Ni2In in Fd-3m by HSE12s -> calculated E_g 0.0 eV
TaAsSe in Pbcm, orthorhombic by DFT-HSE06 -> DOS within ~0.4 eV of E_F 0.380 states/eV per atom